At the r2SCAN ΔSCF level, a Ga atom (neighbours O at 1.84, 1.84, 1.86 and 1.87 Å; nearest metal Zn at 3.09 Å) in amorphous InGaZnO4 (defect-free, quenched sample 1) (remark: not checked against measurements; a learned potential made the glass) shows a Ga 2p BE shift vs. mean Ga BE of the defect-free film of -0.04 eV.